With DFT-r2SCAN, we obtain for CaSc3Cu8 [P3m1] a density of states at the Fermi level of 0.65 per eV per atom.
Calculations on Ra2Mg(BO3)2 [R-3m] with DFT-r2SCAN yield an electron DOS effective mass of 0.39 m₀, a NC (300 K) of 6.2e+18 per cm³, an energy separation between the two lowest conduction bands of 0.69 eV, a mh of 2.7 m₀, a mdh* of 2.9 m₀ and a valence-band effective DOS at 300 K of 1.2e+20 per cm³.
With DFT-HSE06, we obtain for Ta2NbO6 [P42/mnm] a calculated minimum vertical gap between the valence and conduction bands of 1.08 eV.
With r2SCAN+rVV10, we obtain for Tl2PtBr2Cl2 [Pmm2] a me* along b of 0.51 m₀, an electron effective mass along [001] of 0.51 m₀ and a conduction-band effective mass along a of 2.4 m₀.